According to LAK on r²SCAN geometries, an O atom (bonded to 1 Ga and 3 Zn; 3.44 Å from the defect) at an O vacancy (charge 0; the missing O was bonded to 4 Zn; nearest metals Zn at 1.7 Å, Zn at 1.9 Å, Zn at 1.9 Å, Zn at 3.0 Å and In at 3.4 Å) in amorphous mixed oxide of indium, gallium and zinc in the atomic proportions 1:1:4 (remark: such values missed their lab check; a learned potential made the glass) has a C_Q (e²qQ/h) of ¹⁷O of 3.19 MHz. According to r²SCAN+rVV10, C on S's site beside a vacancy of S across the layer in free-standing monolayer 2H-MoS₂ (remark: not checked against measurements) has a formation energy when neutral (from graphite and α-S) of 5.56 eV. At the RPBE on rescaled r²SCAN geometries level, a free-standing 0.33 nm thick (100) film of orthorhombic Si1 Ti1 (space group Pnma, orthorhombic) (4 atomic layers, both faces Ti-terminated and cut 0.86 Å above the next Si layer, 300 K, current along [010]) (remark: not checked against measurements; very sensitive to the Fermi level) shows a conductance per unit width in the ballistic limit (Fermi energy shifted by -0.2 eV) of 2.92 G₀/nm, a conductance per unit width in the ballistic limit (Fermi energy shifted by -0.1 eV) of 2.13 G₀/nm, a conductance per unit width in the ballistic limit (Fermi energy shifted by +0.1 eV) of 1.21 G₀/nm and a conductance per unit width in the ballistic limit (Fermi energy shifted by +0.2 eV) of 2.33 G₀/nm. According to PBE0-D3(BJ) on r²SCAN+rVV10 geometries, one H2O molecule in Si₂N₂O glass (at one cell's lowest site, centred 2.23 Å from the nearest atom of the undisturbed glass, closest contact H to N 1.69 Å) (remark: not checked against measurements; a learned potential made the glass; for the intact gas, which may also react with the glass) has a solution energy (relative to the free gas, negative if bound) of -0.70 eV.